Calculated properties

A Zn vacancy (VZn) in orthorhombic ZnSiAsP (I2₁2₁2₁) was studied in r2SCAN with HSE06 band edges (remark: further charges may be stable), where its emission width at 300 K (electron capture at charge +2) equals 0.25 eV.
A (310)-oriented surface of monoclinic ScTeSe₄ (C2/m) (terminated by half a layer of Te, with Se beneath) was studied in r2SCAN+rVV10, where its work function equals 5.17 eV.
A (100)-oriented surface of monoclinic Mo₂Ti₂C₃ (C2/m) (TiMo-terminated, with 2 C beneath and, on the other side, C-terminated, with TiMo beneath) was studied in r2SCAN, where its mean surface energy equals 3.39 J/m² and its mean tensile surface stress averaged over directions equals -0.5 N/m.
Within r2SCAN+rVV10 with HSE06 band edges, N on Te's site in MgCd2Te3 (Cc) (site 4a at 0.38 0.42 0.13, in the growth that favours it most) is found to have a formation energy with Fermi level in mid gap of 2.13 eV.
Within r2SCAN, a (101̄0)-oriented surface of trigonal Ti₆N (P3̄1m) (terminated by 2 Ti, with Ti₂N beneath) is found to have an outer atoms move out from slab middle (Ti) of -0.08 Å.
Antisite Y on the Zr sublattice (YZr) in rhombohedral ZrY₂CaO₆ (R3) was studied in r2SCAN with HSE06 band edges (remark: further charges may be stable), where its transition level above valence band (0/-1) equals 1.20 eV and its transition level below conduction band (0/-1) equals 5.03 eV.
O at the As position (OAs) in chalcopyrite cadmium silicon arsenide (in the growth that favours it most) was studied in r2SCAN with HSE06 band edges, where its formation energy with Fermi level at valence band top (charge +1) equals 1.57 eV, its formation energy with Fermi level at valence band top (charge 0) equals 2.82 eV, its formation energy with Fermi level at valence band top (charge -1) equals 3.52 eV, its formation energy with Fermi level at valence band top (charge -2) equals 5.33 eV and its formation energy with Fermi level at valence band top (charge -3) equals 6.95 eV.
Within r2SCAN, a (111̄)-oriented surface of monoclinic KNdW₂O₈ (potassium neodymium tungstate) (C2/m) (O-terminated, with O beneath, from the bulk band edges) (remark: 4f levels left out) is found to have an electron affinity of 3.32 eV.
A (101̄)-oriented surface of monoclinic SbTe₂Se₆ (C2/m) (Se-terminated, with Se, Te, Se and Sb beneath) was studied in r2SCAN+rVV10, where its tensile surface stress averaged over directions equals 0.2 N/m.
The (100) surface of Ba2LaCu2CoO7 (Pmmm) (ending in Ba2LaO2 over Cu2CoO5 and, on the other side, ending in Cu2CoO5 over Ba2LaO2) was studied in r2SCAN, where its mean surface energy equals 1.30 J/m² and its mean tensile surface stress averaged over directions equals 1.6 N/m.
Ga at the Be position (GaBe) in SiS2-type beryllium chloride was studied in r2SCAN+rVV10 with HSE06 band edges, where its zero phonon line (electron capture at charge +1) equals 4.17 eV, its relaxation energy (electron capture at charge +1) equals 1.62 eV, its mean phonon energy (electron capture at charge +1) equals 38 meV, its lower bound on the Huang Rhys factor (electron capture at charge +1) equals 42.6, its classical barrier to nonradiative capture (electron capture at charge +1) equals 1.01 eV and its emission peak if radiative (electron capture at charge +1) equals 2.55 eV.
A H interstitial defect (Hᵢ) in monoclinic YOF (yttrium oxyfluoride) (P2₁/c) (in the growth that favours it most) was studied in r2SCAN with HSE06 band edges, where its formation energy with Fermi level in mid gap equals 1.62 eV.
O on F's site in alpha-CaAlF5 (C2/c) (site 4e at 0 0.06 0.25) was studied in r2SCAN with HSE06 band edges, where its emission width at 300 K (electron capture at charge 0) equals 0.95 eV.
Antisite Se on the Cd sublattice (SeCd) in cubic BeCd₃Se₄ (P4̄3m) (in the growth that favours it most) was studied in r2SCAN+rVV10 with HSE06 band edges, where its formation energy with Fermi level at valence band top (charge +2) equals 0.50 eV, its formation energy with Fermi level at valence band top (charge +1) equals 0.72 eV, its formation energy with Fermi level at valence band top (charge 0) equals 1.31 eV, its formation energy with Fermi level at valence band top (charge -1) equals 3.08 eV and its formation energy with Fermi level at valence band top (charge -2) equals 4.61 eV.
Within r2SCAN, a (001)-oriented surface of orthorhombic Ga₃ZnTi₄ (Fmmm) (ZnGa-terminated, with 2 Ti beneath) is found to have a work function of 4.44 eV.
Within r2SCAN with HSE06 band edges, antisite Ba on the La sublattice (BaLa) in CaFe2O4-type La₂BaO₄ (site 4c at 0.08 0.25 0.39) is found to have an emission width at 300 K (electron capture at charge 0) of 0.54 eV.